Computed values

Within hybrid DFT (HSE06), the O self-interstitial (Oᵢ) in hexagonal lanthanum oxide in #164 (charge -1, spin 1/2, about C2h symmetry, nucleus: La with 7 O at 2.35 to 2.72 Å, 4.82 Å from the atom with the most spin, mean of 2 alike) (remark: this charge is never the stable one; the isotropic part lacks core polarization) is found to have a ¹³⁹La isotropic hyperfine coupling constant of 37.8 MHz and an axial component T of the ¹³⁹La A-tensor (A∥ = a_iso + 2T) of 6.83 MHz.